compound  symmetry  functional  remark  magnetization M [μB/atom]
MgCd3O4  R-3m  r²SCAN  -  0.00
KBi2  P21/m  r2SCAN+rVV10  -  0.00
Cu4TiS4  I-42m  r2SCAN+rVV10  -  0.00
Y2HfN2Se2  I41/acd  r²SCAN  -  0.00
Rb2In3Re5O20  C2/c  r²SCAN  -  0.00
Pt27Cu5  Cmmm  r²SCAN  -  0.00
Na3Pr2YO6  C2/c  r2SCAN+rVV10  4f moments left out  0.00
Nb2CuZn2Al  Cmcm  r²SCAN  -  0.00
TeF6  R-3  r2SCAN+rVV10  -  0.00
RbC6  P6/mmm  r²SCAN  -  0.00
Cr3B2  Cmmm  r²SCAN  -  0.09
Ni8Cd2Zn5Al2  I4/mmm  r²SCAN  -  0.00
aluminum vanadate (AlVO4)  R-3  r²SCAN  -  0.00
SbOF3  P2_1/m  r2SCAN+rVV10  -  0.00
Ti4Fe3Hg2  I4/mmm  r²SCAN  the magnetic order is undecided  0.00
Mg2W3N5  P-6m2  r²SCAN  -  0.00